Crystal  Case  Theory  In–As_LG distance (LG: leaving group) [angstrom]
reaction intermediate for In–As bond cleavage by OH⁻ in the InAs cluster model In(OH)2(H2O)-AsH2 in aqueous solution  2 further explicit waters, etchant at 1 mol/L, hydrolysis; at this point: with the bond broken and no new group other than water on the metal  B3LYP-D4/C-PCM  4.281